Relaxed structures from a DFT study of the reaction SiHCl3* → SiCl3* + H* on Ru/Si-terminated CsCl-type RuSi(110) precovered with 3.1 PF3 per nm²

They can include metastable forms and reference structures, such as a clean host or a free molecule. Learned potentials proposed many of the starting structures, and made any amorphous part.

A slab (F9P3Ru32Si32), relaxed in rev-vdW-DF2 with the first 32 atoms held:
76
Lattice="10.1525 0 0 -3.3842 9.5719 0 0 0 25" pbc="T T F"
Ru 0.846 1.196 6
Si 3.384 1.196 6
Ru 5.922 1.196 6
Si 8.46 1.196 6
Si 0 3.59 6
Ru 2.538 3.59 6
Si 5.076 3.59 6
Ru 7.614 3.59 6
Ru -0.846 5.982 6
Si 1.692 5.982 6
Ru 4.23 5.982 6
Si 6.768 5.982 6
Si -1.692 8.375 6
Ru 0.846 8.375 6
Si 3.384 8.375 6
Ru 5.922 8.375 6
Si 0 0 8.072
Ru 2.538 0 8.072
Si 5.076 0 8.072
Ru 7.614 0 8.072
Ru -0.846 2.393 8.072
Si 1.692 2.393 8.072
Ru 4.23 2.393 8.072
Si 6.768 2.393 8.072
Si -1.692 4.786 8.072
Ru 0.846 4.786 8.072
Si 3.384 4.786 8.072
Ru 5.922 4.786 8.072
Ru -2.538 7.179 8.072
Si 0 7.179 8.072
Ru 2.538 7.179 8.072
Si 5.076 7.179 8.072
Ru 0.847 1.194 10.082
Ru 5.914 1.194 10.067
Si 8.452 1.204 10.146
Ru 2.482 3.635 10.141
Ru 7.616 3.602 10.075
Ru 4.179 6.019 10.148
Ru 5.988 8.324 10.131
Si 3.389 1.2 10.164
Si -0.021 3.567 10.17
Si 5.079 3.582 10.169
Ru -0.846 5.989 10.185
Si 1.691 5.984 10.201
Si 6.754 5.952 10.179
Ru 0.896 8.333 10.151
Si -1.67 8.395 10.181
Si 3.4 8.401 10.166
Ru 2.546 0.019 12.111
Ru 7.641 0.028 12.076
Ru 4.235 2.39 12.104
Ru 9.276 2.374 12.094
Ru 5.91 4.75 12.115
Si 0.012 0.034 12.244
Si 5.085 0.052 12.242
Si 1.712 2.366 12.223
Si 8.418 4.761 12.205
Si 0.004 7.188 12.24
Si 5.089 7.174 12.179
Ru 0.816 4.744 12.345
Si 3.389 4.761 12.277
Si 6.746 2.37 12.363
Ru -2.537 7.182 12.352
Ru 2.564 7.222 12.361
P 0.661 4.374 14.53
P 7.475 7.316 14.558
P 2.817 7.504 14.555
F 0.115 2.977 15.04
F 3.35 8.89 15.094
F 6.376 8.247 15.213
F 1.958 4.417 15.431
F -0.26 5.269 15.446
F 7.158 6.022 15.399
F 3.818 6.585 15.36
F -1.454 7.854 15.392
F 1.58 7.378 15.526
